Simulation summary

Compound & Symmetry & Functional & Remark & ΔE$_{mix}$ vs. I4/mmm Pt$_{4}$Pd$_{3}$Al and I4/mmm Ni$_{4}$Pd$_{3}$Al [meV per atom] \\
\hline
Ni$_{5}$Pt$_{3}$Pd$_{6}$Al$_{2}$ & C2 & GAM & doubtful: it includes the strain energy of another functional's geometry & -14.43 \\